Y2NiRh3Ge4 (P-4m2) by r2SCAN -> N(E_F) 0.45 per eV per atom
Ca3Pd8Zn (R3m) by r2SCAN -> N(E_F) 0.61 per eV per atom
Ti4Cu2N (Fd-3m) by r2SCAN -> N(E_F) 0.55 per eV per atom
Y5AgAl4 (P4/mmm) by r2SCAN -> N(E_F) 0.52 per eV per atom